compound  space group  method  CBM effective mass [m₀]
ZnCd4SeS4  P1  DFT (PBEsol)  0.11